{"compound": "Ag2GaInS4", "space_group": "I-4", "system": "temperature: 600", "method": "Boltzmann equation in r2SCAN", "mean relative phonon linewidth at 600 K (BTE, r2SCAN) [%]": 9.35}
{"compound": "Hf3O12Sc4", "space_group": "P-1", "system": "temperature: 600", "method": "Boltzmann equation in r2SCAN", "mean relative phonon linewidth at 600 K (BTE, r2SCAN) [%]": 8.00}